With r2SCAN+rVV10//rev-vdW-DF2, we obtain for the CCHCHCHC(C)CHC + O → CCHC(C)CHCHCC + OH reaction with all species adsorbed on Ru(0001) (remark: the same calculation in rev-vdW-DF2 missed its lab check) an activation barrier from the separately adsorbed reactants of 2.17 eV.